Calculated properties

[HISS] complex of one oxygen vacancy and 2 hydrogen atoms near the interface of orthorhombic-phase Hf0.5Zr0.5O2(100) on amorphous Al2O3, in the amorphous Al2O3, 0.0 Å away from interface 1 (remark: one site in one model; the glass itself may hold the carrier; the same calculation in HSE06 missed its lab check): (0/-2) charge transition level above the VBM of orthorhombic Hf0.5Zr0.5O2 = 5.99 eV
[HISS] an O vacancy with added NH near the interface of orthorhombic Hf0.5Zr0.5O2(100) on amorphous SiO2, 0.3 Å into the orthorhombic Hf0.5Zr0.5O2 from interface 1 (remark: one site in one model; the same calculation in HSE06 missed its lab check): (0/-1) charge transition level above the VBM of orthorhombic Hf0.5Zr0.5O2 = 6.07 eV